Calculated properties

| Compound | Space group | Case | Method | Remark | Result | experiment |
|---|---|---|---|---|---|---|
| triclinic tellurium tetrabromide | P$\bar{1}$ | $\mathrm{V_{Te}}^{×}$, 30-site supercell | DD-PBE0 | - | calculated largest energy gap near the Fermi level 2.660 eV; calculated highest occupied to lowest unoccupied eigenvalue gap 2.660 eV | - |
| rhombohedral CaPd$_{4}$In$_{2}$Sn | R$\bar{3}$m | $\mathrm{Ge_{Sn}}$, x_Ge = 25% | r2SCAN+D3(BJ)-ATM | - | density of states N(E) averaged over approximately E$_{F}$ ± 0.4 eV 0.337 states/eV per atom | - |
| Li2O | Fm-3m | (110) surface, 8.1 Å film | HSE06 hybrid DFT | - | electron affinity χ 1.13 eV | - |
| orthorhombic MgZnIn$_{4}$Si$_{2}$N$_{8}$ | Amm2 | - | DFT-LDA | doubtful: it includes the strain energy of another functional's geometry | formation energy per atom -0.86 eV atom⁻¹ | - |
| orthorhombic Hf$_{2}$SnGeO$_{8}$ | Pmmm | $\mathrm{N_{O}}$ (next to 1 Hf and 2 Sn), 1-in-24 replacement | r2SCAN meta-GGA | - | length of lattice vector a 3.131 Å; cell length b 6.654 Å; c-axis lattice parameter 6.788 Å; avg. dopant–NN distance (3 neighbors) 2.095 Å; per-atom volume change ΔV/V$_{0}$ 0.792 % | - |
| MgAgCl3 | P-31m | Al substituting for Mg, 1 in 6 | HSE06 hybrid DFT | - | calculated largest energy gap near the Fermi level 4.183 eV; calculated highest occupied to lowest unoccupied eigenvalue gap 0.000 eV | - |
| tetragonal PTO | P4mm | - | r2SCAN meta-GGA | - | length of lattice vector a 3.867 Å; c-axis lattice parameter 4.364 Å | a = 3.9, c = 4.142 Å (tetragonal perovskite, 298 K, X-ray powder diffraction) |
| VRhNiZn | P4mm | (110) surface, 7.7 Å film | r2SCAN meta-GGA | - | density of states N(E) averaged over approximately E$_{F}$ ± 0.2 eV 0.826 states/eV per atom | - |
| RuNi5 | Pmmn | - | GGA-PBEsol | - | lowest optical phonon frequency at Γ (imaginary shown as negative) 96.53 cm^-1 | - |
| vysotskite (palladium sulfide) | P4$_{2}$/m | $\mathrm{Na_{Pd}}$ (site 1 of 3), x_Na = 12.5% | r2SCAN meta-GGA | - | length of lattice vector a 6.561 Å; c-axis lattice parameter 6.629 Å; avg. dopant–NN distance (4 neighbors) 2.684 Å; per-atom volume change ΔV/V$_{0}$ 2.155 % | - |
| Ag2HgBr4 | I-42m | Se substituting for Br, 1 in 20 | DD-RSH-CAM | - | calculated highest occupied to lowest unoccupied eigenvalue gap 2.208 eV; total spin magnetic moment of the cell 1 μB; largest local magnetic moment (spin contribution) 0.512 μB | - |
| orthorhombic Hg$_{3}$STe$_{2}$ | Cmc2$_{1}$ | (010) facet, film 3.8 angstroms in thickness | r2SCAN+D3(BJ) | - | specific surface energy 0.22 J/m2 | - |